First-principles data

the N_O defect in amorphous InGaZnO4 with a low mass density of 5.24 g cm⁻³ (at an O site originally bonded to Ga at 1.82 Å, Ga at 1.89 Å, Zn at 2.03 Å) was studied in DD-PBE0 (remark: a learned potential made the glass; not checked against measurements, and a related check on crystals missed; one site in one model), where its (+/-) thermodynamic transition level below the conduction band edge equals 1.70 eV and its (+/-) thermodynamic transition level above the valence band edge equals 1.91 eV.